Q: What does LAK on r²SCAN geometries give for an In atom (bonded to 6 O; 3.59 Å from the defect) at interstitial H (charge -1; as H on metal; nearest metals Zn at 1.8 Å, In at 1.9 Å, Ga at 2.6 Å, Zn at 2.7 Å and Ga at 3.4 Å) in a-InGaZnO$_4$ at a low density of 5.53 g/cm³ (remark: such values missed their lab check, which had only other elements; a learned potential made the glass; usually not the lowest form at this charge)?
A: The C_Q(¹¹⁵In) is -195 MHz.